First-principles data

ωB97M-V//ωB97X-D3(BJ) predicts that gaseous CrO2(OH)(OiPr) (name: hydroxo(isopropoxo)dioxochromium) has a Cr(3d) character of the attached electron's orbital at the anion's equilibrium geometry of 65 %, an O(2p) character of the attached electron's orbital at the anion's equilibrium geometry of 26 %, a portion of the geometry-optimised anion's extra-electron orbital falling outside the shells occupied in the free atoms of 6 % and an rms radius of the added electron's orbital at the anion equilibrium geometry of 1.2 Å.